Simulation summary

formula	symmetry	system	functional	result
tetragonal FeBi₂O₆	P4₂/mnm	tin at the bismuth position, 1 in every 8 substituted	DFT-PBEsol	a 4.833 Å; lattice parameter c 9.704 Å; average distance from the dopant site to its 6 nearest neighbors 2.105 Å; change in average atomic volume -1.947 %
cubic La₃CSb	Pm-3m	-	DFT-r2SCAN	a 5.187 Å
trigonal Sc₂Zr₃N₄	P-3m1	-	DFT-r2SCAN	a 3.229 Å; lattice parameter c 13.09 Å; density 5.895 g/cc; mean nearest-neighbor separation 2.257 Å; separation of the closest pair of atoms 2.244 Å
half-Heusler TiPtGe	-	lanthanum at the titanium position, 1 in every 8 substituted	DFT-r2SCAN	a 6.044 Å; average distance from the dopant site to its 4 nearest neighbors 2.778 Å; change in average atomic volume 4.830 %